Simulation summary

Within rev-vdW-DF2, HCO adsorbed on Si-terminated NbSi2(10-12) is found to have a smallest bond length between C of the adsorbate and Si of the surface of 1.91 angstrom, a smallest bond length between C of the adsorbate and Nb of the surface of 2.34 angstrom, a smallest bond length between O of the adsorbate and Si of the surface of 1.77 angstrom, a smallest bond length between O of the adsorbate and Nb of the surface of 2.27 angstrom, a C–H bond length in the adsorbate of 1.10 angstrom and a C–O bond length in the adsorbate of 1.50 angstrom.
Within rev-vdW-DF2, CH3CH2CH/TiSi(210) (Si termination, lattice parameters b < c < a) is found to have a smallest bond length between C of the adsorbate and Si of the surface of 1.89 angstrom, a smallest bond length between C of the adsorbate and Ti of the surface of 2.20 angstrom, a smallest bond length between H of the adsorbate and Ti of the surface of 2.01 angstrom, a maximum C-H bond length within the adsorbate of 1.15 angstrom and a longest intra-adsorbate C-C bond length of 1.53 angstrom.